Within GGA-PBEsol, interstitial Li in zinc-blende InAs (F-43m) (charge +1) (remark: the host's gap nearly or wholly closes in this functional) is found to have a harmonic lithium–arsenic stretch constant for the 4 closest arsenic atoms of 1.0 eV/Å² and a harmonic lithium–indium stretch constant for the 6 closest indium atoms of 0.8 eV/Å².